Computed values

compound  symmetry  functional  ΔE_f [eV atom⁻¹]
intermetallic Ca4ScGa5  P4/mmm, no. 123  r2SCAN  -0.51
Zr3TiRh4  P4/mmm  r2SCAN  -0.78
SrCaPt2Sn4  Amm2  r2SCAN  -0.77
RbCuCdS2  Cmme  r2SCAN+rVV10  -0.85
Yb2SbI  R-3m, no. 166  r2SCAN+rVV10  -1.37
Pm2GaSbO7  Imma  r2SCAN  -2.75
europium scandium arsenide (EuScAs)  I4/mmm, no. 139  r2SCAN  -1.17
francium potassium sulfide (FrK3S2)  Pmc21, no. 26  r2SCAN+rVV10  -1.25
Sc4As2PS  P2/m, no. 10  r2SCAN  -1.78
intermetallic Ba6MgZn2  Immm, no. 71  r2SCAN  -0.09
rubidium gold fluoride (RbAuF6)  R-3, no. 148  r2SCAN  -1.71
thallium cerium bismuth selenide (Tl4CeBi3Se8)  R-3m, no. 166  r2SCAN+rVV10  -0.77